crystal	space group	method	remark	result
intermetallic Ti₃Sn₂(211) surface	P4/mbm, no. 127	r2SCAN meta-GGA	perhaps lowered by a distortion	surface energy 1.15 J/m2
intermetallic NbPt₃	Pmmn, no. 59	DFT (PBEsol)	-	magnetic moment 0.00 μB/atom